Simulation summary

PBEsol predicts that ZrGe3O8 (P2/m) has a ΔH_f of -2.16 eV per atom.
PET-MAD-S 1.6 (machine-learned potential) predicts that CdPb3Se4 (R-3m) has a ΔH_f of -0.67 eV per atom.
LDA predicts that Hg2Cd2SeSTe2 (Pmm2) has a ΔH_f of -0.30 eV per atom.
LDA gives ordered Ge1.5Si1.5N4 (C2) (remark: doubtful: it includes the strain energy of another functional's geometry) a ΔH_f of -0.86 eV per atom.
PBE+rVV10L predicts that NbGaSr3O7 (I4mm) (remark: doubtful: it includes the strain energy of another functional's geometry) has a ΔH_f of -2.70 eV per atom.
PBE gives PbFeDy (Pnma) a ΔH_f of -0.07 eV per atom.
rVV10 gives GeBiSb3Se7 (P3m1) a ΔH_f of -0.28 eV per atom.
RPBE predicts that Sr2ZrSnO6 (I4/m) (remark: doubtful: it includes the strain energy of another functional's geometry) has a ΔH_f of -2.67 eV per atom.
r2SCAN+rVV10 gives B1 muriate of potash a ΔH_f of -2.27 eV per atom. Experimentally, it has a formation enthalpy of -436.5 kJ/mol, or -2.262 eV/atom (298 K).
PBE predicts that manganese disulphide (Pnma) (remark: doubtful: it includes the strain energy of another functional's geometry) has a ΔH_f of -0.58 eV per atom. Experimentally, MnS2 (hauerite, Pa-3) has a formation enthalpy of -0.7732 eV/atom (298 K).
PET-MAD-S 1.6 (machine-learned potential) gives ordered Cs0.5Rb0.5H (R-3m) a ΔH_f of -0.23 eV per atom.
MACE-MPA-0 (machine-learned potential) gives ordered Ge0.5Si0.5O2 (Pmn21) a ΔH_f of -2.26 eV per atom.
PET-OMAD-S (machine-learned potential) predicts that Sc4Y3N7 (C2/m) (C2/m atomic arrangement with 43% mixed pairs) has a ΔH_f of -1.96 eV per atom.
r2SCAN gives cadmium metatitanate (R3c) a ΔH_f of -2.52 eV per atom. As measured, CdTiO3 (phase not stated) has a formation enthalpy of -1231.8 kJ/mol (298 K).
PBEsol gives NiCo4Ru3 (Amm2) a ΔH_f of 0.11 eV per atom.
PET-OMat-S (machine-learned potential) gives tungsten(VI) sulfide (P4/mbm) (remark: doubtful: it relaxed to a cell whose proportions differ from the given one's by over 8%) a ΔH_f of -0.24 eV per atom.
RPBE gives Fe5Co3Pt2 (R-3m) (remark: doubtful: it includes the strain energy of another functional's geometry) a ΔH_f of -0.06 eV per atom.
PBEsol predicts that LaMg4Ca (F-43m) has a ΔH_f of -0.11 eV per atom.
PBEsol gives Ga2Zn4O7 (P63/mmc) a ΔH_f of -1.65 eV per atom.
rev-vdW-DF2 gives Al4Sc3YN8 (R-3m) (remark: doubtful: it includes the strain energy of another functional's geometry) a ΔH_f of -1.66 eV per atom.
PBEsol predicts that ordered Hf0.75Zr0.25O2 (Pmm2) has a ΔH_f of -3.51 eV per atom.
WC gives ordered Cd0.75Zn0.25Se (P3m1) a ΔH_f of -0.55 eV per atom.
PBEsol predicts that NbAuP2 (R-3m) has a ΔH_f of -0.12 eV per atom.
MACE-MPA-0 (machine-learned potential) predicts that NdYO3 (P3m1) has a ΔH_f of -3.56 eV per atom.
SevenNet-0 (machine-learned potential) predicts that ZnB4In (Pmmm) (remark: doubtful: it relaxed to a cell whose proportions differ from the given one's by over 8%) has a ΔH_f of 0.39 eV per atom.
PBE gives Fe12BaB6 (R-3m) a ΔH_f of -0.17 eV per atom.
LDA gives CoFe (Pm-3m) a ΔH_f of 0.02 eV per atom.
vdW-DF-C09 predicts that a two-dimensional (2D) nanosheet of ZrSSe (remark: doubtful: it includes the strain energy of another functional's geometry) has a ΔH_f of -1.52 eV per atom.
rSCAN gives SnVSe4 (P-3m1) (magnetic ordering: ferromagnetic) (remark: doubtful: it includes the strain energy of another functional's geometry) a ΔH_f of -0.55 eV per atom.
PBE+U predicts that V2Ba3Si4O14 (C2) has a ΔH_f of -3.18 eV per atom.
SCAN predicts that GaNaSeTe (P4mm) (remark: doubtful: it includes the strain energy of another functional's geometry) has a ΔH_f of -0.36 eV per atom.
PBE predicts that CoPtAl2 (P4/mmm) has a ΔH_f of -0.76 eV per atom.